Computed values

When zinc-blende AlP (F-43m) (biaxially strained by -2% in the (110) plane) is calculated with GFN1-xTB (tight binding), the energy relative to the unstrained cell is 7.817 meV/atom and the mean in-plane stress, positive in tension is -2.971 GPa.
When W3NbS7Se (P3m1) (+2% biaxial strain parallel to (0001), zero out-of-plane strain) is calculated with r2SCAN+D3(BJ), the energy relative to the unstrained cell is 12.63 meV/atom and the mean in-plane stress, positive in tension is 5.372 GPa.